Calculated properties

formula	space group	case	theory	remark	result
Co4NbZr	#216	neutral vacancy on the Co sublattice (V(Co)), periodic cell with 24 atoms	PBEsol+DMFT	-	maximum PM-phase persistent d-shell moment 0.341 μ_B; largest instantaneous d-shell moment m_inst 1.784 μ_B
MoIr3O8	R-3	F substituting for O (next to 3 Ir), 1 in 16	PBEsol+DMFT	-	maximum PM-phase persistent d-shell moment 0.571 μ_B; largest instantaneous d-shell moment m_inst 1.737 μ_B
IrNb2Rh	#123	-	PBEsol+DMFT	-	maximum PM-phase persistent d-shell moment 0.118 μ_B; largest instantaneous d-shell moment m_inst 1.723 μ_B
NbO10VW2	#99	neutral vacancy on the O sublattice (v(O)) (next to 1 V and 1 W), periodic cell with 28 atoms	PBEsol+DMFT	-	maximum PM-phase persistent d-shell moment 2.787 μ_B; largest instantaneous d-shell moment m_inst 2.922 μ_B
I6MnRb2	#225	-	PBEsol+DMFT	-	maximum PM-phase persistent d-shell moment 3.761 μ_B; largest instantaneous d-shell moment m_inst 3.927 μ_B
GeSbV (100)	#129	slab thickness = 3.6 Å	PBEsol+DMFT	-	maximum PM-phase persistent d-shell moment 2.061 μ_B; largest instantaneous d-shell moment m_inst 2.660 μ_B
AlGa2Ni	#63	-	PBEsol+DMFT	-	maximum PM-phase persistent d-shell moment 0.037 μ_B; largest instantaneous d-shell moment m_inst 0.970 μ_B; ratio of the quasiparticle effective mass to the band mass 1.055
Pd2TiZn3 (110)	#99	slab thickness = 4.5 Å	PBEsol+DMFT	-	maximum PM-phase persistent d-shell moment 0.757 μ_B; largest instantaneous d-shell moment m_inst 1.855 μ_B; ratio of the quasiparticle effective mass to the band mass 1.514
CdCN2	R-3m	Mn substituting for Cd, 6.25% Mn	PBEsol+DMFT	-	maximum PM-phase persistent d-shell moment 4.800 μ_B; largest instantaneous d-shell moment m_inst 4.821 μ_B
Cr2MoS2Se4	#156	-	PBEsol+DMFT	-	maximum PM-phase persistent d-shell moment 0.161 μ_B; largest instantaneous d-shell moment m_inst 2.088 μ_B
AgMnZn	#129	neutral antisite Mn on the Zn sublattice (Mn(Zn)), periodic cell with 24 atoms	PBEsol+DMFT	-	maximum PM-phase persistent d-shell moment 3.232 μ_B; largest instantaneous d-shell moment m_inst 3.431 μ_B
CoHf2Ni6	-	(001) surface slab, about 12 Å thick, orientation given in the ordered crystal's axes, with palladium in place of the outermost nickel	PBEsol+DMFT	-	maximum PM-phase persistent d-shell moment 0.476 μ_B; largest instantaneous d-shell moment m_inst 1.474 μ_B; ratio of the quasiparticle effective mass to the band mass 1.523
BaRuTeO6	P312	-	PBEsol+DMFT	-	maximum PM-phase persistent d-shell moment 1.713 μ_B; largest instantaneous d-shell moment m_inst 2.069 μ_B
FeMn2S4	#8	-	PBEsol+DMFT	-	maximum PM-phase persistent d-shell moment 3.839 μ_B; largest instantaneous d-shell moment m_inst 3.973 μ_B
SrMnGa2Ge	P2/m	Si substituting for Ga, 1 in 12	PBEsol+DMFT	doubtful: the result may owe much to the strain of another method's geometry	maximum PM-phase persistent d-shell moment 1.460 μ_B; largest instantaneous d-shell moment m_inst 2.337 μ_B
Ag2MnS4Sn	#121	Co incorporated on the Ag sublattice (Co(Ag)), 1 of 8 replaced	PBEsol+DMFT	-	maximum PM-phase persistent d-shell moment 4.759 μ_B; largest instantaneous d-shell moment m_inst 4.785 μ_B